{"compound": "Au4Pd2Sc3", "space_group": "No. 139", "method": "r²SCAN", "calculated energy band gap [eV]": 0.00}